compound	space group	method	volume after relaxation with a machine-learning potential only [Å³/atom]	formation energy from geometry optimization with a machine learning interatomic potential alone [eV/atom]	ML-potential energy above competing phases at the potential's own optimised structure [meV/atom]
Na₃H₅Se₂O₁₀	#1	the learned potential PET-MAD, at its own relaxed structure and not DFT's	12.20	-1.215	23
ZrMoN₃	#63	a learned potential, which relaxed it where DFT didn't	10.52	-0.863	131
Si₂CNF	#29	a learned potential, which relaxed it where DFT didn't	11.47	-1.371	69
K3RhO3	Cmcm	a learned potential, which relaxed it where DFT didn't	19.13	-1.251	1